DFT results

Q: What does PBEsol give for monoclinic Ta3Si2Ge4 (C2, No. 5)?
A: The mean Si–neighbor distance (14 nearest neighbors) is 2.900 Å and the mean Ge–neighbor distance (14 nearest neighbors) is 2.905 Å.